Simulation summary

r2SCAN+rVV10 gives the reaction O-H* + ZnCl2 → O-ZnCl* + HCl (first ligand exchange) on monoclinic HfO2(-111) hydroxylated to 2.3 terminal OH/nm² and 2.3 bridging OH/nm² (in-plane supercell area of 1.31 nm²) a length of the new Zn-O bond in the product of 1.79 Å.